Computed values

InAs in F-43m (in compression along [111], other stresses relaxed) was studied in HSE06 on r2SCAN geometries (remark: past the first instability in r2SCAN; on a coarse k-mesh that may miss the band edges), where its Eg at the highest stress reached with r2SCAN equals 0.00 eV.
Within r²SCAN, a free-standing 0.42 nm diameter [111] nanowire of Mo3Al in Pm-3n (8 atoms per repeat, as Al2Mo6) (remark: partly reconstructed from the ideal cut; magnetic here, unlike the bulk, perhaps spuriously; another spin state competes) is found to have a calculated Eg of 0.14 eV. When undoped Mo3Al (A15, Pm-3n) is measured, the band gap is 0 eV (a metal, no gap).
Within HSE06 on r2SCAN geometries, an ordered alloy with gallium at a site fraction x = 1/8 on the indium sublattice of InP in F-43m (neutral In7GaP8 cell of symmetry F-43m, in tension along [111], other stresses relaxed) (remark: on a coarse k-mesh that may miss the band edges) is found to have an energy gap Eg at the strain where the r2SCAN stress is largest (top of the filled states to bottom of the empty states, vanishing if the solute adds free electrons or holes) of 0.34 eV.
Mode I cleavage on (0001) in BeO in P6_3mc (wurtzite structure, cut between atomic planes 1.65 Å apart, with Be outermost on one side and O on the other) was studied in r²SCAN (remark: on a k-mesh that may miss the band edges), where its calculated Eg with the two halves rigidly pulled apart by 0.15 Å equals 8.06 eV, its calculated Eg with the two halves rigidly pulled apart by 0.3 Å equals 7.18 eV, its calculated Eg with the two halves rigidly pulled apart by 0.45 Å equals 6.14 eV, its calculated Eg with the two halves rigidly pulled apart by 0.6 Å equals 5.05 eV, its calculated Eg with the two halves rigidly pulled apart by 0.8 Å equals 3.66 eV and its calculated Eg with the two halves rigidly pulled apart by 1.05 Å equals 2.18 eV.